DFT results

GGA-PBEsol gives ordered Li2Sn0.5Si0.5S3 (Cm) (remark: without LO-TO splitting) a highest optical phonon frequency at Γ of 573 1/cm.
r²SCAN gives NbPt3 (P4/mmm) (remark: without LO-TO splitting) a highest optical phonon frequency at Γ of 230 1/cm.
r²SCAN gives TlKSeS (Ima2) (+2.25% [010] uniaxial strain, lateral dimensions fixed) (remark: without LO-TO splitting) a highest optical phonon frequency at Γ of 270 1/cm.
r²SCAN gives ordered CsFe2Se1.5S0.5 (Amm2) (remark: without LO-TO splitting) a highest optical phonon frequency at Γ of 382 1/cm.
HSE gives CrTi2Mg (P4/mmm) (remark: without LO-TO splitting) a highest optical phonon frequency at Γ of 348 1/cm.
HSE gives Lu3AuO6 (P-1) (remark: without LO-TO splitting) a highest optical phonon frequency at Γ of 677 1/cm.
GGA-PBEsol gives TiTaGaC (P-3m1) (-1.5% biaxial strain in the (0001) plane) (remark: without LO-TO splitting) a highest optical phonon frequency at Γ of 714 1/cm.
r²SCAN predicts that Na4HF3 (Pm-3m) (remark: without LO-TO splitting) has a highest optical phonon frequency at Γ of 832 1/cm.
GGA-PBEsol predicts that WVSi2 (P-6m2) (remark: without LO-TO splitting) has a highest optical phonon frequency at Γ of 445 1/cm.
HSE06+D3 gives InSiS3 (P-31m) (remark: without LO-TO splitting) a highest optical phonon frequency at Γ of 604 1/cm.
r²SCAN predicts that Cr3V (Immm) (remark: without LO-TO splitting) has a highest optical phonon frequency at Γ of 352 1/cm.
GGA-PBEsol gives Al2NiHf6 (P-62m) (remark: without LO-TO splitting) a highest optical phonon frequency at Γ of 321 1/cm.
HSE gives RuLiF6 (P312) (remark: without LO-TO splitting) a highest optical phonon frequency at Γ of 675 1/cm.
GGA-PBEsol predicts that VRhSn (F-43m) (remark: without LO-TO splitting) has a highest optical phonon frequency at Γ of 230 1/cm.
GGA-PBEsol predicts that ordered Cd0.2Hg0.8Se0.2Te0.8 (R3m) (under biaxial strain of +1.5% in the (11-20) plane) (remark: without LO-TO splitting) has a highest optical phonon frequency at Γ of 171 1/cm.
GGA-PBEsol gives vacancy-ordered double perovskite HfCs2Br6 (Fm-3m) (remark: without LO-TO splitting) a highest optical phonon frequency at Γ of 198 1/cm.
GGA-PBEsol predicts that Ga4InRhY (P4/mmm) (remark: without LO-TO splitting) has a highest optical phonon frequency at Γ of 233 1/cm.
HSE predicts that GaYH6 (R-3m) (under biaxial strain of +2% in the (0001) plane) (remark: without LO-TO splitting) has a highest optical phonon frequency at Γ of 1640 1/cm.
r²SCAN gives Zn3BeSeTe3 (R3m) (remark: without LO-TO splitting) a highest optical phonon frequency at Γ of 479 1/cm.
PET-MAD-S 1.6 (machine-learned potential) predicts that CdCaK2Sb2 (P-4m2) (uniaxial strain ∥ [100]: +2.4%) (remark: without LO-TO splitting) has a highest optical phonon frequency at Γ of 204 1/cm.
GGA-PBEsol gives Ga6NP5 (Pmm2) (remark: without LO-TO splitting) a highest optical phonon frequency at Γ of 562 1/cm.
PET-OMAD-S (machine-learned potential) gives SnCd4Se2Te3 (R3m) (remark: without LO-TO splitting) a highest optical phonon frequency at Γ of 146 1/cm.
PET-OMat-S+D3(BJ) (machine-learned potential) gives BaSb2O6 (Pbam) (remark: without LO-TO splitting) a highest optical phonon frequency at Γ of 727 1/cm.
GGA-PBEsol predicts that HfAg (P21/m) (remark: doubtful: it relaxed to a cell whose proportions differ from the given one's by over 8%; without LO-TO splitting) has a highest optical phonon frequency at Γ of 195 1/cm.